| compound | space group | case | method | result |
|---|---|---|---|---|
| Ba2CuAu | R3m | on the lattice of Ba2CuZn | DFT-r2SCAN | average nearest-neighbor distance 2.988 Å; mean bond length between the Au site and its 3 nearest neighbours 2.612 Å |
| B2PAs | I-42d | +1.6% biaxial strain in the (100) plane, other dimensions held | DFT-PBEsol | average nearest-neighbor distance 2.008 Å; smallest first-neighbour distance of arsenic 2.088 Å; distance from As to its farthest first-shell neighbor 2.089 Å |